Calculated properties

formula & space group & case & theory & result \\
\hline
trigonal Sn3Ge8Pb & P3m1 & biaxial ε∥ = -0.75%, (11-20) plane & GFN1-xTB (tight binding) & strain energy 1.076 meV atom⁻¹; average in-plane normal stress (+ tensile, − compressive) -0.754 GPa \\
corundum-type V2O3 & R-3c & +2.4% uniaxial strain along [0001] & SevenNet-0 (machine-learned potential) & strain energy 2.258 meV atom⁻¹; uniaxial stress (tension positive) 2.827 GPa \\
tetragonal Hg2AgBSe4 & I-4 & biaxial ε∥ = -1.6%, (001) plane & DFT (r2SCAN) & strain energy 2.347 meV atom⁻¹; average in-plane normal stress (+ tensile, − compressive) -0.993 GPa \\
hexagonal ordered Sn0.5Ge0.5 & P63mc & uniaxially strained by +1% along [0001] & GFN1-xTB (tight binding) & strain energy 0.846 meV atom⁻¹; uniaxial stress (tension positive) 0.874 GPa \\
wurtzite AlSb & P63mc & +1.5% biaxial strain in the (0001) plane, other dimensions held & PBEsol+D3 & strain energy 4.943 meV atom⁻¹; average in-plane normal stress (+ tensile, − compressive) 1.954 GPa \\
Ba2Cu3AgO4 & C2/m & -2% uniaxial strain along [010] & DFT (PBEsol) & strain energy 1.779 meV atom⁻¹; uniaxial stress (tension positive) -1.764 GPa \\
MgSeO4 & I-4 & +0.75% biaxial strain in the (001) plane & MS0 & strain energy -0.014 meV atom⁻¹; average in-plane normal stress (+ tensile, − compressive) 0.115 GPa \\
Zn4OTe3 & P-43m & +3% biaxial strain in the (001) plane, other dimensions held & PET-OMAD-S (machine-learned potential) & strain energy 16.49 meV atom⁻¹; average in-plane normal stress (+ tensile, − compressive) 3.565 GPa \\
SrCaZrPbO6 & R3 & -0.8% uniaxial strain along [1-100] & MACE-MPA-0 (machine-learned potential) & strain energy 0.456 meV atom⁻¹; uniaxial stress (tension positive) -1.249 GPa \\
rhombohedral ordered Mg0.2Cd0.8Te & R3m & uniaxially strained by +1.5% along [1-100] & SG4 & strain energy 0.821 meV atom⁻¹; uniaxial stress (tension positive) 0.566 GPa \\
orthorhombic Zn3Co6Si2Ge & Cmmm & biaxial ε∥ = -1%, (001) plane & SevenNet-0 (machine-learned potential) & strain energy 0.898 meV atom⁻¹; average in-plane normal stress (+ tensile, − compressive) -1.223 GPa \\
β-cristobalite SiO2 & I-42d & ε_biax = +4.5% in the (100) plane, all other strains zero & Tersoff (force field) & strain energy 36.39 meV atom⁻¹; average in-plane normal stress (+ tensile, − compressive) 7.659 GPa \\
tetragonal Al2GaP3 & I-4m2 & uniaxially strained by -1.2% along [001] & SOGGA & strain energy 0.785 meV atom⁻¹; uniaxial stress (tension positive) -0.990 GPa \\
monoclinic PtSnS3Se & Cm & uniaxially strained by +1% along [001] & r2SCAN+D3(BJ) & strain energy 0.891 meV atom⁻¹; uniaxial stress (tension positive) 1.325 GPa \\
orthorhombic GaInS3 & Cmc21 & biaxial ε∥ = -0.75%, (010) plane & PET-OMat-S+D3(BJ) (machine-learned potential) & strain energy 0.986 meV atom⁻¹; average in-plane normal stress (+ tensile, − compressive) -0.961 GPa \\
orthorhombic ordered In0.5Al0.5P0.5As0.5 & Pmm2 & uniaxially strained by -1.5% along [001] & rMS-RPBEl & strain energy 1.332 meV atom⁻¹; uniaxial stress (tension positive) -0.987 GPa \\
2H-NiBaO3 & P63/mmc & biaxial ε∥ = +1%, (0001) plane & DFT (r2SCAN) & strain energy 1.818 meV atom⁻¹; average in-plane normal stress (+ tensile, − compressive) 2.159 GPa \\
tetragonal ordered Hf0.5Zr2.5Rh2Cu & I4mm & biaxial ε∥ = +1.5%, (110) plane & PET-OMat-S (machine-learned potential) & strain energy 0.149 meV atom⁻¹; average in-plane normal stress (+ tensile, − compressive) -0.247 GPa \\
orthorhombic SrO2 & Immm & uniaxially strained by -2% along [100] & DFT (PBEsol) & strain energy 1.590 meV atom⁻¹; uniaxial stress (tension positive) -1.605 GPa \\
HfSi5C6 & R3 & +3% biaxial strain in the (0001) plane & BLYP & strain energy 27.73 meV atom⁻¹; average in-plane normal stress (+ tensile, − compressive) 12.16 GPa \\
zinc-blende AlAs & F-43m & +1.5% biaxial strain in the (110) plane, other dimensions held & GFN1-xTB (tight binding) & strain energy 4.542 meV atom⁻¹; average in-plane normal stress (+ tensile, − compressive) 2.155 GPa \\
orthorhombic IrAsTe & Pmn21 & ε_biax = +2% in the (100) plane, all other strains zero & SevenNet-0 (machine-learned potential) & strain energy 13.81 meV atom⁻¹; average in-plane normal stress (+ tensile, − compressive) 4.969 GPa \\
orthorhombic ordered K2Si0.5Ge0.5P2 & I222 & uniaxially strained by -1% along [001] & PET-MAD-S 1.6+D3(BJ) (machine-learned potential) & strain energy 0.383 meV atom⁻¹; uniaxial stress (tension positive) -0.475 GPa \\
rhombohedral Mn2SrBa2O8 & R-3m & biaxial ε∥ = -0.75%, (0001) plane & MACE-MPA-0 (machine-learned potential) & strain energy 0.589 meV atom⁻¹; average in-plane normal stress (+ tensile, − compressive) -0.831 GPa \\